1. clean C54-TiSi2(001) slab, surface Ti atom (bonded to H and 8 Si, and to C and Al of the adsorbate; 0.1 Å above the adsorbate-free surface's top heavy atom) beside reacted AlMe2Cl (inserted into a surface bond), areal coverage of 0.64 per square nanometer: r2SCAN ΔSCF on r2SCAN+rVV10 geometries (remark: its lab check passed, but had no case like this; the thin slab distorts; the surface is metastable, as it has a lower form; its calibration, in a metal, may not carry over; other products may be lower) Ti 2p3/2 XPS peak position on a Fermi-referenced binding-energy scale calibrated with one measured line 454.04 eV
2. bare TiN (100) substrate, surface Ti atom (bonded to 5 N, and to C of the adsorbate; 0.1 Å below the adsorbate-free surface's top heavy atom) beside intact adsorbed AlEt3, areal coverage of 0.86 per square nanometer: PBEsol ΔSCF on r2SCAN+rVV10 geometries (remark: its lab check passed, but had no case like this; its calibration, in a metal, may not carry over) Ti 2p3/2 XPS peak position on a Fermi-referenced binding-energy scale calibrated with one measured line 454.78 eV